Calculated properties

* CH3CH(CH3)NH2–NiSi(010) adsorption system (nickel/silicon surface termination, Miller indices in the b < a < c setting): detailed balance with unit sticking on RPBE//rev-vdW-DF2 (remark: the same calculation in rev-vdW-DF2 missed its lab check on binding energies) log10 of the desorption rate constant in s⁻¹ (200 °C) 10.9, log10 of the desorption rate constant in s⁻¹ (300 °C) 12.0, log10 of the desorption rate constant in s⁻¹ (400 °C) 12.7